Calculated properties

Within r2SCAN, monoclinic C$_2$FLa$_2$ [C2/m] is found to have a net spin moment of 0.00 μB/atom.
Within PBEsol, the (11$\bar{2}$0) face of rhombohedral Co$_4$AlGe$_3$ (cobalt aluminum germanide) [R3] is found to have a surface energy of 1.92 J/m^2.
Within r2SCAN, rhombohedral Ti$_3$N$_2$ (titanium nitride) [R$\bar{3}$c] (remark: −2.95 eV on another face) is found to have a DFT-r2SCAN adsorption energy of atomic chlorine of -3.23 eV.
GdPt2In5Sn2 [I4/mmm] was studied in r2SCAN, where its net spin moment equals 0.00 μB/atom.
The (010) surface of Mn5Co [Cmmm] was studied in RPBE, where its RPBE adsorption energy of O equals -1.23 eV, its RPBE adsorption energy of C equals 0.77 eV and its RPBE adsorption energy of C relative to that of O equals 1.99 eV.
cubic La$_3$BiO$_6$ (lanthanum bismuth oxide) [Ia$\bar{3}$] was studied in r2SCAN, where its net spin moment equals 0.00 μB/atom.
tetragonal Gd-Os compound Gd$_2$Os [I4/mmm] was studied in r2SCAN, where its net spin moment equals 0.00 μB/atom.
Within r2SCAN+U, tetragonal FFeO$_3$Sr$_2$ [P4/nmm] is found to have a bulk elastic modulus of 109 GPa.
Within the study of adsorption in HSE06 (starting from r2SCAN+rVV10's structures), a (010)-oriented monoclinic Ag$_2$C$_6$H$_3$O$_4$SBr·H$_2$O surface [P2$_1$/c] is found to have an energy of adsorption of CO from the Heyd–Scuseria–Ernzerhof (HSE06) functional of -0.28 eV.
The (321) face of tetragonal Ti$_4$Ni$_4$Ge$_7$ (titanium nickel germanide) [I4/mmm] (nonmagnetic calculation) was studied in r2SCAN, where its surface energy equals 1.58 J/m^2.
Within r2SCAN, the (111) surface of Pd6Ag2S [Fm-3m] is found to have a workfunction of 5.15 eV.
Within r2SCAN, a (120)-oriented orthorhombic Ag$_2$GeHgS$_2$Se$_2$ surface [Pmn2$_1$] is found to have a surface energy of 0.19 J/m^2.